{"formula": "ordered Cs₀.₅Rb₀.₅O", "sg": "C2/c", "xc": "LAK", "remark": "doubtful: it includes the strain energy of another functional's geometry", "E_f [eV per atom]": -1.21}
{"formula": "C₈H₆Se₂", "sg": "P2₁/c", "case": "at 6 gigapascals", "xc": "PBEsol+D3(BJ)", "cell volume per atom [Å3/atom]": 9.1}
{"formula": "ZnSiO3", "sg": "Ibam", "case": "+1% uniaxial strain along [001]", "xc": "PBEsol", "remark": "without LO-TO splitting", "highest Γ-point phonon frequency [cm⁻¹]": 1083}
{"formula": "Hf1 Pb1 Se3", "sg": "Pm3̄m", "xc": "HSE06", "cell volume per atom [Å3/atom]": 27.4}
{"formula": "Fe2Co5Ni5", "sg": "C2/m", "case": "-0.5% biaxial strain in the (010) plane", "xc": "HSE06", "DOS within ~0.4 eV of E_F [states/eV per atom]": 0.283, "spin polarization near the Fermi level [%]": -27.44, "maximum spin magnetic moment on a single atom [Bohr magnetons]": 3.323}
{"formula": "Co3 Fe3 Ni2", "sg": "Fmmm", "xc": "r2SCAN", "remark": "doubtful: it relaxed to a cell whose proportions differ from the given one's by over 8%", "magnetic moment [μB per atom]": 1.99}
{"formula": "Nb1 Sb1 Sc2", "sg": "Ama2", "xc": "r2SCAN", "calculated density [g cm⁻³]": 6.064, "average nearest-neighbor distance [angstrom]": 2.804, "lattice constant a [angstrom]": 5.530, "length of lattice vector b [angstrom]": 7.795, "c lattice constant [angstrom]": 7.740, "mean distance between the scandium site and the 14 closest atoms [angstrom]": 3.208}
{"formula": "As2 B5 Ga3 N6", "sg": "Pmm2", "case": "lattice fixed to that of Al₃B₅N₆As₂", "xc": "vdW-DF-cx", "DOS within ~0.4 eV of E_F [states/eV per atom]": 0.214}
{"formula": "carbon diselenide", "sg": "P6₃/mmc", "case": "at 4 gigapascals", "xc": "rVV10", "DOS within ~0.4 eV of E_F [states/eV per atom]": 0.585, "H − H(P42/mnm) [meV per atom]": 663.8}
{"formula": "Al3 In1 N3 Sb1", "sg": "Cm", "xc": "HSE06", "cell volume per atom [Å3/atom]": 16.1}
{"formula": "Ba1 La1 O6 Ru2", "sg": "P4/mmm", "xc": "r2SCAN", "magnetic moment [μB per atom]": 0.31}
{"formula": "AlSb", "sg": "P63/mmc", "xc": "PBEsol+D3(BJ)", "remark": "doubtful: it includes the strain energy of another functional's geometry", "relative total energy (Cm phase taken as zero) [meV per atom]": -151.5}